Simulation summary

We ran PET-MAD-S 1.6 (machine-learned potential) on La4GePTe2 [Cmmm] and found that its arithmetic mean of the Voigt and Reuss shear moduli is 27.79 GPa, its Young's modulus (Voigt–Reuss–Hill average) is 70.87 GPa, its ν (Hill average) is 0.275, its polycrystalline longitudinal elastic wave velocity v_l is 3.881 km/s, its transverse sound velocity v_t of the polycrystalline aggregate is 2.163 km/s and its Debye temperature from elastic constants is 226.0 K.
We ran PET-OMat-S (machine-learned potential) on La2Pd4Sb2AsP [P21/m] (2 + 2 superlattice) and found that its arithmetic mean of the Voigt and Reuss shear moduli is 26.86 GPa, its Young's modulus (Voigt–Reuss–Hill average) is 73.99 GPa, its ν (Hill average) is 0.377, its polycrystalline longitudinal elastic wave velocity v_l is 4.061 km/s, its transverse sound velocity v_t of the polycrystalline aggregate is 1.804 km/s and its Debye temperature from elastic constants is 219.0 K.
We ran GGA-PBEsol on BaSrO2 [P-6m2] (3 + 3 superlattice) and found that its arithmetic mean of the Voigt and Reuss shear moduli is 37.65 GPa, its Young's modulus (Voigt–Reuss–Hill average) is 98.03 GPa, its ν (Hill average) is 0.302, its polycrystalline longitudinal elastic wave velocity v_l is 4.753 km/s, its transverse sound velocity v_t of the polycrystalline aggregate is 2.533 km/s and its Debye temperature from elastic constants is 320.4 K.
We ran PET-MAD-S 1.6 (machine-learned potential) on HfZr2Pt3 [Immm] and found that its arithmetic mean of the Voigt and Reuss shear moduli is 57.33 GPa, its Young's modulus (Voigt–Reuss–Hill average) is 154.3 GPa, its max. Γ phonon freq. (computed cell) is 182.9 cm⁻¹, its ν (Hill average) is 0.346, its polycrystalline longitudinal elastic wave velocity v_l is 4.202 km/s and its transverse sound velocity v_t of the polycrystalline aggregate is 2.038 km/s.
When Ru2NiPt8Au [Pmm2] (1 + 1 superlattice) is calculated with PET-OMat-S (machine-learned potential), the arithmetic mean of the Voigt and Reuss shear moduli is 47.56 GPa, the Young's modulus (Voigt–Reuss–Hill average) is 133.4 GPa, the ν (Hill average) is 0.403, the polycrystalline longitudinal elastic wave velocity v_l is 3.984 km/s, the transverse sound velocity v_t of the polycrystalline aggregate is 1.609 km/s and the Debye temperature from elastic constants is 219.0 K.
We ran GGA-PBEsol on CsRbMgCdSb2 [Pmm2] (1 + 1 superlattice) and found that its arithmetic mean of the Voigt and Reuss shear moduli is 11.94 GPa, its Young's modulus (Voigt–Reuss–Hill average) is 29.86 GPa, its max. Γ phonon freq. (computed cell) is 229.1 cm⁻¹, its ν (Hill average) is 0.251, its polycrystalline longitudinal elastic wave velocity v_l is 2.726 km/s and its transverse sound velocity v_t of the polycrystalline aggregate is 1.573 km/s.
When Rb2InGaAs2H2 [P3m1] (1 + 1 superlattice) is calculated with PET-OMAD-S (machine-learned potential), the arithmetic mean of the Voigt and Reuss shear moduli is 17.81 GPa, the Young's modulus (Voigt–Reuss–Hill average) is 44.45 GPa, the max. Γ phonon freq. (computed cell) is 1584 cm⁻¹, the ν (Hill average) is 0.248, the polycrystalline longitudinal elastic wave velocity v_l is 3.491 km/s and the transverse sound velocity v_t of the polycrystalline aggregate is 2.022 km/s.
When Tl2Al2P2SbAs [Pmm2] (1 + 1 superlattice) is calculated with PET-OMat-S+D3(BJ) (machine-learned potential), the arithmetic mean of the Voigt and Reuss shear moduli is 27.02 GPa, the Young's modulus (Voigt–Reuss–Hill average) is 70.00 GPa, the max. Γ phonon freq. (computed cell) is 381.7 cm⁻¹, the ν (Hill average) is 0.295, the polycrystalline longitudinal elastic wave velocity v_l is 4.064 km/s and the transverse sound velocity v_t of the polycrystalline aggregate is 2.190 km/s.
When La2AuZnSi2 [P-6m2] is calculated with PET-MAD-S 1.6 (machine-learned potential), the arithmetic mean of the Voigt and Reuss shear moduli is 39.56 GPa, the Young's modulus (Voigt–Reuss–Hill average) is 101.0 GPa, the elastic modulus C11 is 141.4 GPa, the elastic modulus C12 is 55.10 GPa, the elastic modulus C13 is 47.23 GPa and the elastic modulus C33 is 105.0 GPa.
We ran PET-OMat-S (machine-learned potential) on Sn3Pb3SeSTe4 [P1] (2 + 2 superlattice) and found that its arithmetic mean of the Voigt and Reuss shear moduli is 14.64 GPa, its Young's modulus (Voigt–Reuss–Hill average) is 38.00 GPa, its ν (Hill average) is 0.298, its polycrystalline longitudinal elastic wave velocity v_l is 2.730 km/s, its transverse sound velocity v_t of the polycrystalline aggregate is 1.465 km/s and its Debye temperature from elastic constants is 152.7 K.
We ran PET-OMat-S (machine-learned potential) on Mg2Hg4S4TeSe [Cm] and found that its arithmetic mean of the Voigt and Reuss shear moduli is 14.72 GPa, its Young's modulus (Voigt–Reuss–Hill average) is 39.85 GPa, its max. Γ phonon freq. (computed cell) is 330.5 cm⁻¹, its ν (Hill average) is 0.354, its polycrystalline longitudinal elastic wave velocity v_l is 3.322 km/s and its transverse sound velocity v_t of the polycrystalline aggregate is 1.580 km/s.
We ran PET-OMAD-S (machine-learned potential) on PdAu2Se [Cmcm] and found that its arithmetic mean of the Voigt and Reuss shear moduli is 12.32 GPa, its Young's modulus (Voigt–Reuss–Hill average) is 35.27 GPa, its max. Γ phonon freq. (computed cell) is 235.0 cm⁻¹, its ν (Hill average) is 0.432, its polycrystalline longitudinal elastic wave velocity v_l is 2.749 km/s and its transverse sound velocity v_t of the polycrystalline aggregate is 0.951 km/s.
When BaSrGa6Al2 [P4mm] (1 + 1 superlattice) is calculated with MACE-MPA-0 (machine-learned potential), the arithmetic mean of the Voigt and Reuss shear moduli is 24.24 GPa, the Young's modulus (Voigt–Reuss–Hill average) is 61.80 GPa, the ν (Hill average) is 0.275, the polycrystalline longitudinal elastic wave velocity v_l is 3.914 km/s, the transverse sound velocity v_t of the polycrystalline aggregate is 2.181 km/s and the Debye temperature from elastic constants is 255.2 K.
We ran MACE-MPA-0 (machine-learned potential) on Co3Pt [P4/mmm] and found that its arithmetic mean of the Voigt and Reuss shear moduli is 107.5 GPa, its Young's modulus (Voigt–Reuss–Hill average) is 277.3 GPa, its elastic modulus C11 is 406.0 GPa, its elastic modulus C12 is 79.49 GPa, its elastic modulus C13 is 176.7 GPa and its elastic modulus C33 is 298.0 GPa.
We ran SevenNet-0 (machine-learned potential) on NbNiPt [Pmmn] (2 + 2 superlattice) and found that its arithmetic mean of the Voigt and Reuss shear moduli is 52.12 GPa, its Young's modulus (Voigt–Reuss–Hill average) is 144.9 GPa, its ν (Hill average) is 0.391, its polycrystalline longitudinal elastic wave velocity v_l is 4.708 km/s, its transverse sound velocity v_t of the polycrystalline aggregate is 1.995 km/s and its Debye temperature from elastic constants is 274.4 K.
When Sc2CoNiZn2 [Pmma] (1 + 1 superlattice) is calculated with MACE-MPA-0 (machine-learned potential), the arithmetic mean of the Voigt and Reuss shear moduli is 37.46 GPa, the Young's modulus (Voigt–Reuss–Hill average) is 100.4 GPa, the ν (Hill average) is 0.340, the polycrystalline longitudinal elastic wave velocity v_l is 4.982 km/s, the transverse sound velocity v_t of the polycrystalline aggregate is 2.453 km/s and the Debye temperature from elastic constants is 332.2 K.
We ran PET-OMAD-S (machine-learned potential) on TaNbAl6 [P4/nmm] (2 + 2 superlattice) and found that its arithmetic mean of the Voigt and Reuss shear moduli is 84.66 GPa, its Young's modulus (Voigt–Reuss–Hill average) is 205.3 GPa, its ν (Hill average) is 0.212, its polycrystalline longitudinal elastic wave velocity v_l is 6.326 km/s, its transverse sound velocity v_t of the polycrystalline aggregate is 3.824 km/s and its Debye temperature from elastic constants is 503.4 K.
We ran MACE-MPA-0 (machine-learned potential) on Ca4CdPb2 [R-3m] and found that its arithmetic mean of the Voigt and Reuss shear moduli is 18.89 GPa, its Young's modulus (Voigt–Reuss–Hill average) is 46.29 GPa, its elastic modulus C11 is 54.33 GPa, its elastic modulus C12 is 17.09 GPa, its elastic modulus C13 is 13.55 GPa and its elastic modulus C33 is 55.64 GPa.
We ran SevenNet-l3i5 (machine-learned potential) on SrRhNiBiSb [P4/nmm] (1 + 1 superlattice) and found that its arithmetic mean of the Voigt and Reuss shear moduli is 19.73 GPa, its Young's modulus (Voigt–Reuss–Hill average) is 54.24 GPa, its elastic modulus C11 is 108.2 GPa, its elastic modulus C12 is 54.14 GPa, its elastic modulus C13 is 58.17 GPa and its elastic modulus C33 is 91.06 GPa.
When YSiGe [P2/c] (2 + 2 superlattice) is calculated with PET-OMat-S (machine-learned potential), the arithmetic mean of the Voigt and Reuss shear moduli is 23.76 GPa, the Young's modulus (Voigt–Reuss–Hill average) is 64.46 GPa, the ν (Hill average) is 0.356, the polycrystalline longitudinal elastic wave velocity v_l is 4.577 km/s, the transverse sound velocity v_t of the polycrystalline aggregate is 2.162 km/s and the Debye temperature from elastic constants is 264.0 K.
We ran SevenNet-0 (machine-learned potential) on LiCoIrSi [R-3m] (2 + 2 superlattice) and found that its arithmetic mean of the Voigt and Reuss shear moduli is 58.67 GPa, its Young's modulus (Voigt–Reuss–Hill average) is 158.9 GPa, its ν (Hill average) is 0.355, its polycrystalline longitudinal elastic wave velocity v_l is 5.040 km/s, its transverse sound velocity v_t of the polycrystalline aggregate is 2.392 km/s and its Debye temperature from elastic constants is 354.1 K.
When PtRhIn4 [P4/mmm] (1 + 1 superlattice) is calculated with MACE-MPA-0 (machine-learned potential), the arithmetic mean of the Voigt and Reuss shear moduli is 24.08 GPa, the Young's modulus (Voigt–Reuss–Hill average) is 65.57 GPa, the ν (Hill average) is 0.361, the polycrystalline longitudinal elastic wave velocity v_l is 3.434 km/s, the transverse sound velocity v_t of the polycrystalline aggregate is 1.600 km/s and the Debye temperature from elastic constants is 190.6 K.
We ran r²SCAN on Ba2CuAgSb2 [P-6m2] (1 + 1 superlattice) and found that its arithmetic mean of the Voigt and Reuss shear moduli is 29.87 GPa, its Young's modulus (Voigt–Reuss–Hill average) is 73.75 GPa, its ν (Hill average) is 0.234, its polycrystalline longitudinal elastic wave velocity v_l is 3.719 km/s, its transverse sound velocity v_t of the polycrystalline aggregate is 2.191 km/s and its Debye temperature from elastic constants is 230.9 K.
When TiCo2AsP [P-3m1] (2 + 2 superlattice) is calculated with SevenNet-l3i5 (machine-learned potential), the arithmetic mean of the Voigt and Reuss shear moduli is 37.18 GPa, the Young's modulus (Voigt–Reuss–Hill average) is 103.1 GPa, the elastic modulus C11 is 218.5 GPa, the elastic modulus C12 is 146.8 GPa, the elastic modulus C13 is 108.8 GPa and the elastic modulus C33 is 200.6 GPa.
We ran PET-MAD-S 1.6 (machine-learned potential) on BeCu2SiS4 [Amm2] and found that its arithmetic mean of the Voigt and Reuss shear moduli is 40.13 GPa, its Young's modulus (Voigt–Reuss–Hill average) is 104.0 GPa, its max. Γ phonon freq. (computed cell) is 610.8 cm⁻¹, its ν (Hill average) is 0.295, its polycrystalline longitudinal elastic wave velocity v_l is 6.158 km/s and its transverse sound velocity v_t of the polycrystalline aggregate is 3.319 km/s.
When Al2AsP [P-3m1] (2 + 2 superlattice) is calculated with PET-MAD-S 1.6 (machine-learned potential), the arithmetic mean of the Voigt and Reuss shear moduli is 35.56 GPa, the Young's modulus (Voigt–Reuss–Hill average) is 94.94 GPa, the ν (Hill average) is 0.335, the polycrystalline longitudinal elastic wave velocity v_l is 6.078 km/s, the transverse sound velocity v_t of the polycrystalline aggregate is 3.027 km/s and the Debye temperature from elastic constants is 392.5 K.
We ran PET-OMat-S (machine-learned potential) on La2PdPtGa2N2 [P-4m2] (1 + 1 superlattice) and found that its arithmetic mean of the Voigt and Reuss shear moduli is 46.43 GPa, its Young's modulus (Voigt–Reuss–Hill average) is 122.5 GPa, its max. Γ phonon freq. (computed cell) is 557.1 cm⁻¹, its ν (Hill average) is 0.319, its polycrystalline longitudinal elastic wave velocity v_l is 4.496 km/s and its transverse sound velocity v_t of the polycrystalline aggregate is 2.316 km/s.
When Cu2AuGaSe2S2 [Fmm2] (1 + 1 superlattice) is calculated with MACE-MPA-0 (machine-learned potential), the arithmetic mean of the Voigt and Reuss shear moduli is 15.20 GPa, the Young's modulus (Voigt–Reuss–Hill average) is 42.25 GPa, the max. Γ phonon freq. (computed cell) is 283.0 cm⁻¹, the ν (Hill average) is 0.390, the polycrystalline longitudinal elastic wave velocity v_l is 3.752 km/s and the transverse sound velocity v_t of the polycrystalline aggregate is 1.596 km/s.
We ran PET-OMat-S (machine-learned potential) on Ga2GeTe [R-3m] and found that its arithmetic mean of the Voigt and Reuss shear moduli is 20.14 GPa, its Young's modulus (Voigt–Reuss–Hill average) is 53.81 GPa, its elastic modulus C11 is 85.14 GPa, its elastic modulus C12 is 45.75 GPa, its elastic modulus C13 is 40.43 GPa and its elastic modulus C33 is 71.60 GPa.
We ran PET-MAD-S 1.6 (machine-learned potential) on Ba2AlGaSn2H2 [P3m1] (1 + 1 superlattice) and found that its arithmetic mean of the Voigt and Reuss shear moduli is 29.96 GPa, its Young's modulus (Voigt–Reuss–Hill average) is 72.66 GPa, its elastic modulus C11 is 99.49 GPa, its elastic modulus C12 is 19.21 GPa, its elastic modulus C13 is 26.07 GPa and its elastic modulus C33 is 51.68 GPa.
When Nb2V2CrMoAl2 [Pm] (1 + 1 superlattice) is calculated with SevenNet-0 (machine-learned potential), the arithmetic mean of the Voigt and Reuss shear moduli is 58.70 GPa, the Young's modulus (Voigt–Reuss–Hill average) is 158.8 GPa, the max. Γ phonon freq. (computed cell) is 325.9 cm⁻¹, the ν (Hill average) is 0.352, the polycrystalline longitudinal elastic wave velocity v_l is 6.202 km/s and the transverse sound velocity v_t of the polycrystalline aggregate is 2.963 km/s.
When YScN2 [P4/mmm] (1 + 1 superlattice) is calculated with vdW-DF-cx, the arithmetic mean of the Voigt and Reuss shear moduli is 138.2 GPa, the Young's modulus (Voigt–Reuss–Hill average) is 328.8 GPa, the ν (Hill average) is 0.189, the polycrystalline longitudinal elastic wave velocity v_l is 8.344 km/s, the transverse sound velocity v_t of the polycrystalline aggregate is 5.166 km/s and the Debye temperature from elastic constants is 721.8 K.